Q: What does r²SCAN-D4//ωB97X-D3(BJ) give for the gas-phase addition MoO2F2 + H2 → Mo(OH)2F2 (remark: not checked against measurements)?
A: The ΔH<sub>rxn</sub> at 298 K is 95.7 kJ mol⁻¹.